DFT results

When an MFM capacitor at V = 0 (film: Pca21 Hf0.5Zr0.5O2 (001), both electrodes: Mo (110)) (8 cation planes thick, ordered alloy, bcc Mo strained to fit the film, abrupt single-domain model, polarization counted from cubic fluorite, polarized from bottom to top, with one O vacancy between cation planes 2 and 3 from the bottom, on a site that is threefold in the bulk, one per 79 Å², neutral cell, planes counted from the interface that the polarization points away from) is calculated with r2SCAN+rVV10 (remark: not checked against measurements), the defect-induced band shift relative to the Fermi level in cation plane 7 is -0.11 eV and the defect-induced band shift relative to the Fermi level in cation plane 8 is -0.02 eV.
When a slab of Pca2_1 Hf0.5Zr0.5O2(001) in contact on both sides with the Co face of short-circuited CoSi2(001) electrodes (8 cation planes thick, ordered alloy, fluorite-type CoSi2 strained to fit the film, abrupt single-domain model, polarization counted from cubic fluorite, polarized from bottom to top, with one O vacancy in the outermost layer at the top interface, one per 53 Å², neutral cell, planes counted from the interface that the polarization points away from) is calculated with r2SCAN+rVV10 (remark: not checked against measurements; the electrode is strained by up to 5.1%), the defect-induced band shift relative to the Fermi level in cation plane 7 is -0.10 eV and the defect-induced band shift relative to the Fermi level in cation plane 8 is 0.03 eV.
When a shorted capacitor of wurtzite AlN (0001) between Mo(110) electrodes (8 cation planes thick, bcc Mo strained to fit the film, abrupt single-domain model, polarized from bottom to top, with one N moved from the film's outermost layer into the electrode at the top interface, one per 42 Å², neutral cell, planes counted from the interface that the polarization points away from) is calculated with r2SCAN+rVV10 (remark: not checked against measurements), the defect-induced band shift relative to the Fermi level in cation plane 7 is -0.72 eV and the defect-induced band shift relative to the Fermi level in cation plane 8 is -0.31 eV.
We ran r2SCAN+rVV10 on a shorted capacitor of polar (Pca21) Hf0.5Zr0.5O2 (001) between Ti-ended TiN(111) electrodes (8 cation planes thick, ordered alloy, rock-salt TiN strained to fit the film, abrupt single-domain model, polarization counted from cubic fluorite, polarized from bottom to top, with one O vacancy between cation planes 6 and 7 from the bottom, on a site that is threefold in the bulk, one per 79 Å², neutral cell, planes counted from the interface that the polarization points away from) (remark: not checked against measurements; the film became distorted at an interface) and found that its defect-induced band shift relative to the Fermi level in cation plane 7 is 0.08 eV and its defect-induced band shift relative to the Fermi level in cation plane 8 is 0.00 eV.